crystal  space group  case  functional  surface energy [J/m2]
NiIrSb  P63/mmc  (10-13) surface, no spin  r2SCAN meta-GGA  0.44